r²SCAN+rVV10 predicts that an SnS-type monolayer of PbSnSeTe (Sn and Se above, Pb and Te below) (uniform polarization reversal at fixed lattice, s is the path length over all atoms) (remark: not checked against measurements) has an energy at reaction coordinate s = 0.9 Å with respect to the initial structure of 33.5 meV per 4-atom cell, an energy at reaction coordinate s = 1.01 Å with respect to the initial structure of 10.9 meV per 4-atom cell and an energy at reaction coordinate s = 1.13 Å with respect to the initial structure of 0.0 meV per 4-atom cell.